{"compound": "AgAu3La4", "space_group": "Pmm2", "method": "vdW-DF2", "enthalpy of formation [eV atom⁻¹]": -0.8}
{"compound": "barium calcium tungstate", "space_group": "C2/m", "method": "PBEsol", "enthalpy of formation [eV atom⁻¹]": -2.9}